DFT results

vacuum-separated HfO2 (001) slab containing 6 cation layers and constructed from the monoclinic structure (space group P21/c), 2 F in place of one O, substitution density 2 per 26 Å² on each surface by r²SCAN+rVV10 (remark: not checked against measurements; the k-mesh can miss a band edge) -> electron affinity from the bulk CBM, averaged over both surfaces 4.94 eV